First-principles data

Q: What does r2SCAN+rVV10 give for hexagonal La(0001)/bcc Mo(110), lattice match 3?
A: The work of separation is 3.12 J/m², the shortest distance across is 2.76 Å and the contact potential is -1.33 eV.

Q: What does r2SCAN+rVV10 give for bcc W(110)/hexagonal TiB2(10-12)?
A: The work of separation is 4.52 J/m², the shortest distance across is 2.12 Å and the contact potential is -0.201 eV.

Q: What does r2SCAN+rVV10 give for cubic HfC(100)/hexagonal Hf(0001), lattice match 2?
A: The work of separation is 3.20 J/m², the shortest distance across is 2.30 Å and the contact potential is -0.429 eV.

Task: estimate the r2SCAN+rVV10 result for cubic FeCo(110)/cubic SrF2(111), lattice match 2 (remark: this method failed a lab check: work of separation).
Answer: work of separation 0.555 J/m²

Task: estimate the r2SCAN+rVV10 result for hexagonal C(0001)/cubic NaCl(100) (remark: this method failed a lab check: work of separation).
Answer: work of separation 0.247 J/m²

Task: estimate the r2SCAN+rVV10 result for C15 HfMo2(100)/orthorhombic SrBi2Ta2O9(100) (remark: this method failed a lab check: work of separation).
Answer: work of separation 4.99 J/m²

Q: What does r2SCAN+rVV10 give for Pbcn CaB2O4(101) on Fm-3m BaS(100)?
A: The work of separation is 0.406 J/m², the shortest distance across is 2.12 Å and the interface dipole is 0.739 eV.

Q: What does r2SCAN+rVV10 give for cubic ZnS(110)/olivine-type Ca2GeO4(010)?
A: The work of separation is 1.14 J/m², the shortest distance across is 1.97 Å and the interface dipole is 1.85 eV.

Task: estimate the r2SCAN+rVV10 result for monoclinic Al2O3(100)/cubic AlAs(100).
Answer: work of separation 0.714 J/m², shortest distance across 1.90 Å and interface dipole -1.61 eV

Task: estimate the r2SCAN+rVV10 result for P63/mmc MoSe2(0001) on R-3c TeO3(0001).
Answer: work of separation 0.786 J/m², shortest distance across 1.67 Å and interface dipole -2.24 eV

Task: estimate the r2SCAN+rVV10 result for monoclinic Al2O3(100)/cubic InP(110).
Answer: work of separation 0.301 J/m², shortest distance across 2.91 Å and interface dipole 0.255 eV

Q: What does r2SCAN+rVV10 give for P6/mmm TiB2(0001) on P63/mmc WB2(0001)?
A: The work of separation is 8.44 J/m², the shortest distance across is 2.36 Å and the contact potential is 1.36 eV.